{"compound": "Na2SnBr4", "space_group": "Cmmm", "method": "HISS+SOC", "calculated lowest direct bandgap [eV]": 3.791}
{"compound": "BaCoIn3", "space_group": "Pm-3m", "system": "with the lattice vectors of BaRuIn3", "method": "HSE06 hybrid DFT", "remark": "doubtful", "DOS spin polarization near EF [%]": 71.90}
{"compound": "Sc2RhZn", "space_group": "Fm-3m", "method": "r2SCAN meta-GGA", "formation energy [eV per atom]": -0.72}
{"compound": "AuCrO2", "space_group": "Cmcm", "method": "DD-r²SCANH", "calculated energy band gap [eV]": 1.83}